DFT results

r2SCAN+rVV10 gives rutile TiO2 with 1 Al for Ti and 1 interstitial H in 8 formula units (lowest arrangement found, (110) film at -2% biaxial strain, space group P1) (remark: not checked against measurements) a strain energy relative to the stress-free cell of 42.7 meV per formula unit and a mean in-plane stress (positive if tensile) of -11.5 GPa.
PBEsol predicts that SrTiO3 (perovskite) ((110) film clamped to the lattice of CaRuO3, space group Imm2) (remark: not checked against measurements) has a strain energy relative to the stress-free cell of 53.2 meV per formula unit, a mean in-plane stress (positive if tensile) of -7.4 GPa and an imposed biaxial strain (positive if tensile) of -2.17 %.
r2SCAN+rVV10 gives CaZrO3 (perovskite) ((111)-oriented film under 0% biaxial strain, space group P21/c) (remark: not checked against measurements) a strain energy relative to the stress-free cell of 12.1 meV per formula unit and a mean in-plane stress (positive if tensile) of 1.6 GPa.
r2SCAN+rVV10 predicts that perovskite KNbO3 ((001) film at -3% biaxial strain, space group P4mm) (remark: not checked against measurements) has a strain energy relative to the stress-free cell of 78.4 meV per formula unit and a mean in-plane stress (positive if tensile) of -8.0 GPa.
PBEsol gives perovskite CaTiO3 ((110) film at -2% biaxial strain, space group Pnma) (remark: not checked against measurements) a strain energy relative to the stress-free cell of 28.3 meV per formula unit and a mean in-plane stress (positive if tensile) of -5.5 GPa.
r2SCAN+rVV10 predicts that the rutile phase of TiO2 ((001)-oriented film under -2% biaxial strain, space group P42/mnm) (remark: not checked against measurements) has a strain energy relative to the stress-free cell of 31.3 meV per formula unit and a mean in-plane stress (positive if tensile) of -8.4 GPa.
r2SCAN+rVV10 gives the layered Ruddlesden-Popper perovskite Sr3Ti2O7 (I4/mmm phase under (001) epitaxial strain to match SrRuO3) (remark: not checked against measurements) a strain energy relative to the stress-free cell of 7.4 meV per formula unit, a mean in-plane stress (positive if tensile) of 1.5 GPa and an imposed biaxial strain (positive if tensile) of 0.49 %.
r2SCAN+rVV10 predicts that Si-substituted rutile TiO2 (1 Si_Ti per 8-f.u. cell) ((110)-oriented film under -2% biaxial strain, space group C2/m) (remark: not checked against measurements; for one orientation of the dopants) has a strain energy relative to the stress-free cell of 47.3 meV per formula unit and a mean in-plane stress (positive if tensile) of -12.8 GPa.
LDA predicts that Hf-substituted rutile TiO2 (1 Hf_Ti per 8-f.u. cell) (epitaxial (110) film fully strained on MoO2, monoclinic Cm phase) (remark: not checked against measurements; for one orientation of the dopants) has a strain energy relative to the stress-free cell of 213.4 meV per formula unit, a mean in-plane stress (positive if tensile) of -12.0 GPa, a strain imposed on the film's plane through the basal lattice constant (positive if tensile) of 4.96 % and a strain imposed on the film's plane through lattice constant c (positive if tensile) of -6.68 %.
r2SCAN+rVV10 predicts that LaScO3 (perovskite) (film orientation (001), biaxial strain 0%, space group Pnma (No. 62)) (remark: not checked against measurements) has a strain energy relative to the stress-free cell of 0.2 meV per formula unit and a mean in-plane stress (positive if tensile) of 0.1 GPa.
LDA predicts that rutile-structured TiO2 with 2 gallium substituted for titanium and 1 missing oxygen atom per 8 formula units (film orientation: (101), in-plane lattice: clamped to RuO2, space group: P1, configuration: lowest in energy found) (remark: not checked against measurements; for one orientation of the dopants) has a strain energy relative to the stress-free cell of 14.3 meV per formula unit, a mean in-plane stress (positive if tensile) of -4.7 GPa, a strain imposed on the film's plane through the basal lattice constant (positive if tensile) of -2.62 % and a strain imposed on the film's plane through lattice constant c (positive if tensile) of 4.46 %.
LDA predicts that rutile-structured TiO2 with 2 aluminum substituted for titanium and 1 missing oxygen atom per 16 formula units (lowest arrangement found, (001) film at -1% biaxial strain, space group Fmm2) (remark: not checked against measurements; the rutile cell can't hold a distortion that may lower it) has a strain energy relative to the stress-free cell of 6.3 meV per formula unit and a mean in-plane stress (positive if tensile) of -3.5 GPa.
r2SCAN+rVV10 predicts that the 8-formula-unit anatase TiO2 cell containing 2 Al_Ti and 1 oxygen vacancy (V_O) (lowest arrangement found, (001) film at 0% biaxial strain, space group P-1) (remark: not checked against measurements; the anatase cell is partly reconstructed) has a strain energy relative to the stress-free cell of 0.0 meV per formula unit and a mean in-plane stress (positive if tensile) of 0.0 GPa.
LDA gives perovskite-phase SrTiO3 with Ca occupying 4 of the Sr sites in 8 formula units (single quasirandom cell, (110) film, biaxial strain ε∥ = +2%, SG P1) (remark: not checked against measurements; the perovskite cell's tilts and polarity may come from its cation order; for one orientation of the dopants) a strain energy relative to the stress-free cell of 55.7 meV per formula unit.
PBEsol gives Be-substituted rocksalt MgO (2 Be_Mg per 16-f.u. cell) (one quasi-random cell, (001) film at 0% biaxial strain, space group Cm) (remark: not checked against measurements) a strain energy relative to the stress-free cell of 0.0 meV per formula unit and a mean in-plane stress (positive if tensile) of 0.0 GPa.
r2SCAN+rVV10 predicts that the rutile phase of TiO2 ((001) epilayer at 25% of the pseudomorphic strain on RhO2, SG P42/mnm) (remark: not checked against measurements) has a strain energy relative to the stress-free cell of 2.8 meV per formula unit, a mean in-plane stress (positive if tensile) of -2.5 GPa and an imposed biaxial strain (positive if tensile) of -0.61 %.
r2SCAN+rVV10 gives LaAlO3 (perovskite) ((001)-oriented film under -1% biaxial strain, space group I4/mcm) (remark: not checked against measurements) a strain energy relative to the stress-free cell of 9.9 meV per formula unit and a mean in-plane stress (positive if tensile) of -3.4 GPa.
PBEsol predicts that Be-substituted rocksalt MgO (1 Be_Mg per 16-f.u. cell) (film orientation: (111), biaxial strain: -2%, space group: Cm, No. 8) (remark: not checked against measurements) has a strain energy relative to the stress-free cell of 14.6 meV per formula unit and a mean in-plane stress (positive if tensile) of -7.3 GPa.
r2SCAN+rVV10 gives the rutile phase of TiO2 (I-4 phase under (001) epitaxial strain to match SnO2) (remark: not checked against measurements) a strain energy relative to the stress-free cell of 76.6 meV per formula unit, a mean in-plane stress (positive if tensile) of 9.4 GPa and an imposed biaxial strain (positive if tensile) of 3.56 %.
r2SCAN+rVV10 gives perovskite-phase SrTiO3 with Ba occupying 3 of the Sr sites in 4 formula units (lowest arrangement found, (110) film at -2% biaxial strain, space group Pmm2) (remark: not checked against measurements; for one orientation of the dopants) a strain energy relative to the stress-free cell of 47.2 meV per formula unit and a mean in-plane stress (positive if tensile) of -6.9 GPa.
LDA gives rutile-structured TiO2 with 2 lanthanum substituted for titanium and 1 missing oxygen atom per 8 formula units (film orientation: (110), biaxial strain: -2%, space group: P1, configuration: lowest in energy found) (remark: not checked against measurements; the rutile cell is probably only metastable; the rutile cell is partly reconstructed; for one orientation of the dopants) a strain energy relative to the stress-free cell of 14.6 meV per formula unit and a mean in-plane stress (positive if tensile) of -3.2 GPa.
PBEsol predicts that SrTiO3 (perovskite) ((111)-oriented film under -3% biaxial strain, space group C2/m) (remark: not checked against measurements) has a strain energy relative to the stress-free cell of 116.0 meV per formula unit and a mean in-plane stress (positive if tensile) of -11.3 GPa.
LDA gives SrSnO3 (perovskite) (film orientation (001), biaxial strain +3%, space group Pnma (No. 62)) (remark: not checked against measurements) a strain energy relative to the stress-free cell of 100.0 meV per formula unit and a mean in-plane stress (positive if tensile) of 8.2 GPa.
PBEsol gives Be-substituted rocksalt MgO (1 Be_Mg per 16-f.u. cell) (epitaxial (111) film fully strained on VN, monoclinic Cm phase) (remark: not checked against measurements) a strain energy relative to the stress-free cell of 34.5 meV per formula unit, a mean in-plane stress (positive if tensile) of -11.6 GPa and an imposed biaxial strain (positive if tensile) of -2.92 %.
PBEsol gives BaTiO3 (perovskite) (P4mm phase under (001) epitaxial strain to match SrRuO3) (remark: not checked against measurements) a strain energy relative to the stress-free cell of 29.7 meV per formula unit, a mean in-plane stress (positive if tensile) of -4.3 GPa and an imposed biaxial strain (positive if tensile) of -2.26 %.
r2SCAN+rVV10 gives SrHfO3 (perovskite) ((110)-oriented film under 0% biaxial strain, space group P-1) (remark: not checked against measurements) a strain energy relative to the stress-free cell of 0.2 meV per formula unit and a mean in-plane stress (positive if tensile) of -0.1 GPa.
LDA predicts that perovskite-phase SrTiO3 with Hf occupying 1 of the Ti sites in 4 formula units ((110) layer biaxially strained by +2%, P1 space group) (remark: not checked against measurements; for one orientation of the dopants) has a strain energy relative to the stress-free cell of 40.1 meV per formula unit and a mean in-plane stress (positive if tensile) of 5.5 GPa.
LDA gives a perovskite cell of 4 SrTiO3 units with co-substitution of 1 Sr by La and 1 Ti by Al (film orientation: (111), biaxial strain: +2%, space group: P1, configuration: lowest in energy found) (remark: not checked against measurements; for one orientation of the dopants) a strain energy relative to the stress-free cell of 50.9 meV per formula unit and a mean in-plane stress (positive if tensile) of 7.2 GPa.
PBEsol gives the layered Ruddlesden-Popper perovskite Sr3Ti2O7 ((001) film at -3% biaxial strain, space group Ccce) (remark: not checked against measurements) a strain energy relative to the stress-free cell of 254.9 meV per formula unit and a mean in-plane stress (positive if tensile) of -8.3 GPa.
r2SCAN+rVV10 predicts that rock-salt MgO with 4 Be for Mg in 16 formula units (one quasi-random cell, (111) film at 0% biaxial strain, space group P1) (remark: not checked against measurements; for one orientation of the dopants) has a strain energy relative to the stress-free cell of 0.0 meV per formula unit and a mean in-plane stress (positive if tensile) of 0.0 GPa.
LDA gives rutile TiO2 with 2 Y for Ti and 1 O vacancy in 8 formula units (lowest arrangement found, (110) film at 0% biaxial strain, space group Imm2) (remark: not checked against measurements; for one orientation of the dopants) a strain energy relative to the stress-free cell of 0.0 meV per formula unit and a mean in-plane stress (positive if tensile) of 0.0 GPa.
r2SCAN+rVV10 predicts that rutile-structured TiO2 with 2 aluminum substituted for titanium and 1 missing oxygen atom per 8 formula units (lowest arrangement found, (110) film strained 50% of the way to the lattice of MoO2, space group Cm) (remark: not checked against measurements) has a strain energy relative to the stress-free cell of 51.9 meV per formula unit, a mean in-plane stress (positive if tensile) of 0.9 GPa, a strain imposed on the film's plane through the basal lattice constant (positive if tensile) of 3.47 % and a strain imposed on the film's plane through lattice constant c (positive if tensile) of -2.93 %.